Simulation summary

r²SCAN run on PdPt14Sb (space group Cmmm) finished: real part of the dielectric function at 633 nm = -19, imaginary part of the relative permittivity at 633 nm = 19
r²SCAN run on Co4YSi (space group Cmmm) finished: NN Co–Co separation = 2.40 Å, shortest Co–Si distance = 2.49 Å, shortest Y–Co distance = 2.79 Å